Crystal & System & Theory & Remark & Result \\
\hline
few-layer WSe$_{2}$ (4 layers) with AbA CaC AcA CaC stacking order & sites lettered from the bottom, anions in capitals & optB86b-vdW & not checked against measurements & spacing between the facing atomic planes of layers 1 and 2 (from the bottom) 3.200 Å; spacing between the facing atomic planes of layers 2 and 3 (from the bottom) 3.190 Å; spacing between the facing atomic planes of layers 3 and 4 (from the bottom) 3.189 Å \\
amorphous In-Ga-Zn oxide (In:Ga:Zn = 1:4:1) & Ga atom (bonded to 5 O; to 4 O without the defect; 3.91 Å from the defect) at an O vacancy (charge 0; the missing O was bonded to 3 Ga; nearest metals Ga at 1.4 Å, Ga at 1.6 Å, Ga at 2.1 Å, Ga at 2.8 Å and Ga at 3.4 Å) & LAK on r²SCAN geometries & such values missed their lab check; a learned potential made the glass & quadrupole coupling C_Q of ⁷¹Ga 16.9 MHz \\
TiN(111) bearing a full monolayer of O on the next N sites, one third of them capped with H, vs. amorphous SiO$_{2}$ at 4.1 OH/nm² & initial uptake of Hf(NO3)4 with no inhibitor, precursor at 10 Pa & transition-state theory on rev-vdW-DF2//r²SCAN+rVV10 (no better than guessing on published processes) & this method missed its lab check on sticking probabilities; first steps on ideal surfaces, not a film's selectivity; one patch of a glass that a learned potential made; the slab has a lower form; this approach missed its lab check on selectivity; uptake on oxidised TiN is rough & log10 of the uptake rate on oxidised TiN over that on SiO2 (250 °C) 0.6; log10 of the uptake rate on oxidised TiN over that on SiO2 (350 °C) 0.5 \\
monoclinic hafnia & substitutional Pd on the Hf site, charge -2, atom: O with 3 Hf at 2.03 to 2.15 Å, 3.1 Å from the defect & PBEsol ΔSCF on r²SCAN geometries & such values missed their lab check & core-level O 1s binding-energy shift (relative to the same site in the perfect crystal) -1.17 eV; core-level O 1s binding-energy shift (relative to the mean over O's sites in the perfect crystal) -0.94 eV \\